MnIr2 (010) [Cmcm, No. 63] | DFT (r2SCAN) | work function: 4.96 eV
LaPdAsO [P4/nmm, No. 129] | DFT (r2SCAN) | density: 7.42 g/cm³ | energy above competing phases: 174 meV/atom | cohesive energy: 5.32 eV/atom | states at Fermi level: 0.21 per eV per atom
CsLi3Pt8Al16 [R-3m, No. 166] | DFT (r2SCAN) | volume: 17.2 Å³/atom
C15 LaPt2 [Fd-3m, No. 227] | DFT (r2SCAN) | formation energy: -1.16 eV/atom